Simulation summary

BN, aluminum diffusing interstitially, hexagonal, +3 charge state by HSE (remark: this method missed its lab check) => E_mig (within the (0 0 1) plane) 0.62 eV
pyrochlore Y2Ge2O7 (Fd-3m, No. 227), Al_Ge center by HSE => (-1/+1) charge transition level above the VBM 0.84 eV, (-1/+1) charge transition level below the CBM 4.35 eV
PdP2 (C2/c), (110) surface, ending in half a plane of Pd over P, from the bulk band edges by r²SCAN => VBM depth below vacuum 4.91 eV
CuAlBr4 (P-42c, No. 112), Br_i center by HSE => (-1/0) charge transition level above the VBM 1.39 eV, (-1/0) charge transition level below the CBM 2.59 eV
Ag2GeTeS2 (Imm2), F on Te's site by r²SCAN+rVV10 with HSE06 band edges => E_ZPL (electron capture, initial charge +1) 0.59 eV, lattice relaxation energy for electron capture by the +1 charge state 0.76 eV, average phonon energy for electron capture in charge state +1 16 meV, Huang–Rhys factor (lower bound) for electron capture in the +1 charge state 46.7, classical energy barrier to non-radiative electron capture by the defect in charge state +1 0.01 eV
Ni2GeSi (001) (P21/m, No. 11), outermost layer Ge, subsurface Ni by r²SCAN => specific surface energy 1.43 J/m2
B4 ZnO, H_i–Cu_Zn by HSE (remark: shallow levels aren't counted) => max. stable charge state 1 e, minimum stable charge 0 e
TaGe2 (P6222), dilute B solute on Ge's site by r²SCAN => solution energy at the solubility limit 2.71 eV, misfit volume ΔV -8.0 Å³ per solute atom
LaMgGa (0001) (P-62m, No. 189), outermost layer Mg3Ga2, subsurface La3Ga and, on the other side, outermost layer La3Ga, subsurface Mg3Ga2 by r²SCAN => surface energy averaged over both terminations 1.16 J/m2, directionally averaged mean tensile surface stress f 0.5 N/m
Pd(SO4)2 (110) (C2/m, No. 12), outermost layer O, subsurface O and S, from the bulk band edges by HSE => CBM depth below vacuum 7.02 eV
BaReH9 (10-12) (P63/mmc, No. 194), outermost layer H, subsurface 2 H and 2 H by r²SCAN => height of occupied surface states above the valence-band maximum (VBM) 0.24 eV, isotropic surface stress f (tensile positive) 0.5 N/m
Ca2ICl3 (C2/m, No. 12) by r²SCAN+rVV10 => cell volume per atom 31.1 Å³ per atom